| formula | symmetry | functional | result |
|---|---|---|---|
| InAlSe₃ | Cc, #9 | r²SCAN | calculated band gap Eg 1.73 eV |
| ordered ZnSnSb₁.₅As₀.₅ | C2, #5 | r²SCAN+rVV10 | calculated density 5.69 g/cm^3; E_compound − E_competing phases 11 meV/atom; cohesion energy 2.81 eV per atom |
| Zr5CuZn3 | I4mm | r²SCAN | average energy of a set of vacancies 1.66 eV |
| Ag2MoO5 | C2/c | r²SCAN+U | largest local moment 0.29 μ_B; μ0M 0.00 T; energy of the lowest non-ferromagnetic order relative to the ferromagnetic state -6 meV per magnetic atom |